We ran RPBE//rev-vdW-DF2 on the reaction SiH3N(CH3)2* → N(CH3)2* + SiH3* on Si/Ti-terminated C54-TiSi2(131) (axes a < b < c) and found that its intrinsic activation energy of the surface step, from the adsorbed reactant is 0.08 eV and its TS energy vs. gas-phase reactant is -0.55 eV.
We ran r2SCAN+rVV10//rev-vdW-DF2 on the reaction chain-C6* → CCCCC* + C* on Al/Co-terminated CoAl(110) (chain-C6: a chain of bare carbon atoms) (remark: the same calculation in rev-vdW-DF2 missed its lab check; the slab's lower magnetic state isn't used) and found that its intrinsic activation energy of the surface step, from the adsorbed reactant is 1.23 eV.
When NO* → N* + O* on Si-terminated tetragonal MoSi2(112) is calculated with r2SCAN+rVV10//rev-vdW-DF2 (remark: the same calculation in rev-vdW-DF2 missed its lab check; the surface itself rearranges), the intrinsic activation energy of the surface step, from the adsorbed reactant is 0.19 eV.
When the reaction Al(C2H5)Br* → AlBr* + C2H5* on Al-terminated γ-TiAl(110) is calculated with RPBE//rev-vdW-DF2, the intrinsic activation energy of the surface step, from the adsorbed reactant is 0.44 eV.
We ran RPBE//rev-vdW-DF2 on CH(ads) → C(ads) + H(ads) on Rh(111) and found that its intrinsic activation energy of the surface step, from the adsorbed reactant is 1.10 eV.
We ran optB88-vdW//rev-vdW-DF2 on dissociation of adsorbed Al(CH3)Cl into Al(CH3)* and Cl* on Al-terminated Al3Ta(110) (remark: the same calculation in rev-vdW-DF2 missed its lab check; the top lies below the separated reactants or products) and found that its intrinsic activation energy of the surface step, from the adsorbed reactant is 0.36 eV.
When cyclo[C(CH(CH3)2)CH2CH2C(CH3)CHCH](ads) → cyclo[C(CH(CH3)2)CHCH2C(CH3)CHCH](ads) + H(ads) on Ru(10-11) is calculated with optB88-vdW//rev-vdW-DF2 (remark: the same calculation in rev-vdW-DF2 missed its lab check), the intrinsic activation energy of the surface step, from the adsorbed reactant is 0.00 eV and the TS energy vs. gas-phase reactant is -2.78 eV.
We ran RPBE//rev-vdW-DF2 on SiHF3_ad → SiHF2_ad + F_ad on IrSi (011) (Si-terminated, axes b < a < c) (remark: the path may rise further; only an estimate, as no saddle converged; further bonds break past the saddle; the reactant is unbound in this method, so this means little) and found that its intrinsic activation energy of the surface step, from the adsorbed reactant is 0.35 eV.